Calculated properties

Crystal	Symmetry	Method	Result
CsKCd2BiSb	P3m1	hybrid DFT (HSE06)	calculated band gap with spin-orbit coupling 0.34 eV
orthorhombic Cs2HgCl4 (caesium tetrachloromercurate)	Pnma, #62	r2SCAN+rVV10	electron mass (along b) 0.60 m_e; electron mass (along a) 0.70 m_e; electron mass (along c) 0.83 m_e